Simulation summary

formula; case; method; remark; result
amorphous In-Zn oxide (In:Zn = 1:5); "Zn atom (bonded to 5 O; 2.33 Å from the defect) at interstitial H (charge +1; as a hydroxyl; nearest metals Zn at 2.2 Å, Zn at 2.3 Å, Zn at 2.5 Å, Zn at 2.8 Å and Zn at 2.9 Å)"; LAK on r²SCAN geometries; "such values missed their lab check; a learned potential made the glass"; quadrupole coupling C_Q of ⁶⁷Zn 22.6 MHz
a-Ga-Zn-O (cation ratio Ga:Zn = 1:1); "Zn atom (bonded to 4 O; 2.69 Å from the defect) at interstitial H (charge -1; as H on metal; nearest metals Zn at 1.7 Å, Zn at 1.8 Å, Zn at 2.3 Å, Zn at 2.4 Å and Zn at 2.7 Å)"; r2SCAN meta-GGA; "such values missed their lab check; a learned potential made the glass; usually not the lowest form at this charge; includes a lasting rearrangement of the glass"; "quadrupole coupling C_Q of ⁶⁷Zn 13.7 MHz; field-gradient asymmetry η 0.78"
a-In-Zn-O (cation ratio In:Zn = 1:3); "Zn atom (neighbours O at 1.92, 2.02 and 2.03 Å; H at 1.64 Å; nearest metal Zn at 2.74 Å; 1.64 Å from the defect) at interstitial H (charge -1; as H on metal; nearest metals Zn at 1.6 Å, Zn at 1.7 Å, Zn at 2.7 Å, In at 2.9 Å and Zn at 3.2 Å)"; r2SCAN meta-GGA; "such values missed their lab check; a learned potential made the glass; usually not the lowest form at this charge; includes a lasting rearrangement of the glass"; "quadrupole coupling C_Q of ⁶⁷Zn 22.8 MHz; field-gradient asymmetry η 0.61"
amorphous Ga-Zn oxide (Ga:Zn = 1:5); "Zn atom (bonded to 4 O; 3.15 Å from the defect) at an O vacancy (charge 0; the missing O was bonded to 1 Ga and 2 Zn; nearest metals Zn at 1.6 Å, Zn at 1.6 Å, Ga at 1.6 Å, Zn at 3.2 Å and Zn at 3.4 Å)"; r2SCAN meta-GGA; "such values missed their lab check; a learned potential made the glass; the sign means little, as η is near 1"; "quadrupole coupling C_Q of ⁶⁷Zn -22.0 MHz; field-gradient asymmetry η 0.91"
amorphous In-Zn oxide (In:Zn = 1:2); "Zn atom (neighbours O at 1.94, 1.95 and 1.97 Å; H at 1.69 Å; nearest metal Zn at 2.88 Å; 1.69 Å from the defect) at an O vacancy holding one H (charge +1; as H on metal; the missing O was bonded to 2 In and 2 Zn; nearest metals Zn at 2.0 Å, In at 2.1 Å, Zn at 2.1 Å, In at 2.5 Å and Zn at 2.9 Å)"; LAK on r²SCAN geometries; "such values missed their lab check; a learned potential made the glass"; "quadrupole coupling C_Q of ⁶⁷Zn -13.5 MHz; field-gradient asymmetry η 0.15"
a-Ga-Zn-O (cation ratio Ga:Zn = 1:2); "Zn atom (bonded to 4 O; 3.25 Å from the defect) at an O vacancy holding one H (charge +1; as H on metal; the missing O was bonded to 1 Ga and 3 Zn; nearest metals Zn at 1.7 Å, Zn at 2.3 Å, Zn at 2.5 Å, Zn at 2.6 Å and Ga at 3.3 Å)"; LAK on r²SCAN geometries; "such values missed their lab check; a learned potential made the glass; includes a lasting rearrangement of the glass"; quadrupole coupling C_Q of ⁶⁷Zn -14.1 MHz
amorphous In-Ga-Zn oxide (In:Ga:Zn = 1:3:2); "Zn atom (bonded to 4 O; 3.59 Å from the defect) at an O vacancy with one H 3.6 Å away (charge -1; as H on metal; the missing O was bonded to 1 Ga and 3 Zn; the metals nearest to the vacant site are Zn at 1.2 Å, Ga at 1.6 Å, Zn at 2.4 Å, Ga at 3.0 Å and Ga at 3.5 Å)"; LAK on r²SCAN geometries; "such values missed their lab check; a learned potential made the glass; metals trap two of the electrons, and in HSE06 such forms are almost never as stable as charge +1"; quadrupole coupling C_Q of ⁶⁷Zn 15.1 MHz
amorphous 2:1:3 indium-gallium-zinc oxide; Zn atom (bonded to 4 O at 1.97 to 2.07 Å), melt-quench model no. 7, without defects; r²SCAN with semicore states; "such values missed their lab check; a learned potential made the glass"; quadrupole coupling C_Q of ⁶⁷Zn -17.8 MHz
amorphous 1:3:6 indium-gallium-zinc oxide; Zn atom (bonded to 4 O at 1.93 to 2.07 Å), melt-quench model no. 6, without defects; r²SCAN with semicore states; "such values missed their lab check; a learned potential made the glass; the sign means little, as η is near 1"; quadrupole coupling C_Q of ⁶⁷Zn -18.4 MHz
amorphous 1:4:1 indium-gallium-zinc oxide; "Zn atom (bonded to 4 O; 2.55 Å from the defect) at interstitial H (charge -1; as a hydroxyl; nearest metals Zn at 2.4 Å, Ga at 2.5 Å, Zn at 2.6 Å, Ga at 2.6 Å and In at 3.1 Å)"; r2SCAN meta-GGA; "such values missed their lab check; a learned potential made the glass; metals trap two of the electrons, and in HSE06 such forms are almost never as stable as charge +1; includes a lasting rearrangement of the glass"; "quadrupole coupling C_Q of ⁶⁷Zn -25.2 MHz; field-gradient asymmetry η 0.73"
amorphous 1:1:4 indium-gallium-zinc oxide; Zn atom (bonded to 4 O at 1.92 to 2.14 Å), melt-quench model no. 6, without defects; r²SCAN with semicore states; "such values missed their lab check; a learned potential made the glass"; quadrupole coupling C_Q of ⁶⁷Zn 22.1 MHz
a-Ga-Zn-O (cation ratio Ga:Zn = 2:1); Zn atom (bonded to 4 O at 1.86 to 2.10 Å), melt-quench model no. 3, without defects; r²SCAN with semicore states; "such values missed their lab check; a learned potential made the glass"; quadrupole coupling C_Q of ⁶⁷Zn -31.4 MHz